zinc-blende gallium monophosphide in F-43m, nearest-neighbor S_P–S_P pair, charge +1, spin 1/2, about C2v symmetry, nucleus: P with 4 Ga at 2.36 Å, 5.97 Å from the atom with the most spin, mean of 4 alike by HSE06 (remark: this charge is never the stable one) → Voronoi atomic spin population ρ 0.009 electrons, l = 0 projected spin population in the atom's PAW sphere 0.002 electrons, p-projected spin magnetization within the atom's PAW sphere 0.003 electrons
Re substituting for Ti in amorphous Ti38B25N37, average over sites by RPBE on r2SCAN geometries (remark: not checked against measurements; a learned potential made the glass; the electronic state varies in some hops; sites were chosen for an easy hop of the host's atom) → vacancy exchange barrier with a neighboring Ti vacancy 2.13 eV, vacancy-hop activation energy relative to Ti self-diffusion (migration barrier difference minus binding energy) 1.09 eV
α-cristobalite SiO2(101) with 4.9 single silanols per nm², band of the C-C stretch of CH3 bonded to C (the lower in wavenumber of 2 such; one mode per cell) at the reacting site after the step O-H* + Ru(EtCp)(dmpd) → O-Ru(dmpd)* + EtCpH (dmpd = 2,4-dimethylpentadienyl), 1.6 nm² cell by r2SCAN+rVV10 (remark: not checked against measurements; the product may have lower forms) → infrared intensity per cell for polarization perpendicular to the surface 0.9 km/mol
zirconium in P63/mmc, Ga diffusing by the vacancy mechanism, substitutional on the Zr site, paired with V_Zr by PBEsol on r2SCAN geometries (remark: the same calculation in r2SCAN missed its lab check on differences between solutes) → activation energy for diffusion including vacancy formation, thermal equilibrium vacancies 3.10 eV, diffusion activation energy at constant vacancy concentration 0.92 eV
CH3C(O)2CHC(CH3)O adsorbate on Rh(100) by rev-vdW-DF2 (remark: this method missed its lab check) → reaction energy to form it from the gases CH4, H2O and H2 4.54 eV
amorphous InZnO_x (In/Zn = 1/3), Zn atom (with a share of the trapped electrons; neighbours O at 1.91, 2.03 and 2.17 Å; nearest metal Zn at 2.55 Å; 1.9 Å from the defect) at an O vacancy holding one H (charge -1; as H on metal; the missing O was bonded to 1 In and 3 Zn; nearest metals Zn at 1.9 Å, Zn at 2.1 Å, Zn at 2.1 Å, In at 2.2 Å and Zn at 3.1 Å) by r²SCAN (remark: not checked against measurements; a learned potential made the glass; it may ionize in a larger cell; metals trap two of the electrons, and in HSE06 such forms are almost never as stable as charge +1; without the cell's charged background, about 0.2 eV higher per unit of positive charge; with the core hole its sign may differ) → initial-state Zn 1s core-level shift (CLS) from the mean Zn binding energy in the defect-free film 0.82 eV, change in the atom's initial-state Zn 1s binding energy on introducing the defect 0.69 eV
monoclinic hafnium dioxide, nearest-neighbor Lu_Hf–F_O pair, on O bonded to 3 Hf at 2.08 Å on average, magnetization 1 μB per cell at charge +1 and 0 μB per cell at charge 0 by HISS (remark: the host itself traps this carrier about as well; this method missed its lab check) → donor level (1+/0) above Ev 0.74 eV, donor level (1+/0) below Ec 5.83 eV
amorphous multicomponent oxide with In, Ga and Zn cations in a mole ratio of 3:1:2, Zn atom (neighbours O at 1.95, 1.97 and 2.00 Å; H at 1.64 Å; nearest metal Zn at 3.12 Å; 1.64 Å from the defect) at two interstitial H from a split H2 (charge 0; as one H on metal and a hydroxyl; the metals nearest to either H are Zn at 1.6 Å, Zn at 1.9 Å, Ga at 2.3 Å, Zn at 2.5 Å and In at 2.7 Å) by r²SCAN (remark: not checked against measurements; a learned potential made the glass; includes a lasting rearrangement of the glass; with the core hole its sign may differ) → initial-state Zn 1s core-level shift (CLS) from the mean Zn binding energy in the defect-free film 0.46 eV, change in the atom's initial-state Zn 1s binding energy on introducing the defect 0.21 eV